Simulation summary

AlH3(N(CH3)3) adsorbed on Al-terminated θ-CuAl2(001) precovered with 1.1 acac per nm², 1.83 nm² cell, acac: acetylacetonate; optB88-vdW//rev-vdW-DF2 (remark: the same calculation in rev-vdW-DF2 missed its lab check on clean surfaces; the clean surface's cell may differ in width); change in adsorption energy relative to the clean surface (positive = weaker binding): 0.06 eV
NH2 on EtCp-precovered Ru(0001) (1.3 EtCp/nm²), 1.59 nm² cell; r2SCAN+rVV10//rev-vdW-DF2 (remark: the same calculation in rev-vdW-DF2 missed its lab check on clean surfaces; the clean surface's cell may differ in width); change in adsorption energy relative to the clean surface (positive = weaker binding): 0.17 eV
N2H4 adsorbed on Mo(110) precovered with 1.1 PhEt per nm², 1.75 nm² cell, PhEt: ethylbenzene; r2SCAN+rVV10//rev-vdW-DF2 (remark: the same calculation in rev-vdW-DF2 missed its lab check on clean surfaces; the clean surface's cell may differ in width); change in adsorption energy relative to the clean surface (positive = weaker binding): 0.21 eV
Ni(iPr-amd)2 adsorbed on Al/Ni-terminated NiAl(110) precovered with 0.6 iPr-amd per nm², 1.64 nm² cell, iPr-amd: N,N'-diisopropylacetamidinate; optB88-vdW//rev-vdW-DF2 (remark: the same calculation in rev-vdW-DF2 missed its lab check on clean surfaces; it binds differently on the clean surface); change in adsorption energy relative to the clean surface (positive = weaker binding): 0.86 eV
RhCl(PF3)2 adsorbed on Rh(111) precovered with 5.7 NH per nm², 1.57 nm² cell; r2SCAN+rVV10//rev-vdW-DF2 (remark: the same calculation in rev-vdW-DF2 missed its lab check on clean surfaces; it may split as it lands; the slab's lower magnetic state isn't used); change in adsorption energy relative to the clean surface (positive = weaker binding): 0.39 eV
NH2 adsorbed on Ir(111) precovered with 1.2 (MeCp) per nm², 1.61 nm² cell; optB88-vdW//rev-vdW-DF2 (remark: the same calculation in rev-vdW-DF2 missed its lab check on clean surfaces; the clean surface's cell may differ in width); change in adsorption energy relative to the clean surface (positive = weaker binding): 0.16 eV
Co(CO)3(NO) on Si-terminated CoSi2(111) with 16.1 preadsorbed Si atoms per nm², 1.12 nm² cell; r2SCAN+rVV10//rev-vdW-DF2 (remark: the same calculation in rev-vdW-DF2 missed its lab check on clean surfaces; it binds differently on the clean surface); change in adsorption energy relative to the clean surface (positive = weaker binding): -0.63 eV
SiH3 adsorbed on Ni/Si-terminated NiSi(111) precovered with 1.3 (Cp) per nm², 1.54 nm² cell; RPBE//rev-vdW-DF2 (remark: the same calculation in rev-vdW-DF2 missed its lab check on clean surfaces; the clean surface's cell may differ in width); change in adsorption energy relative to the clean surface (positive = weaker binding): -0.03 eV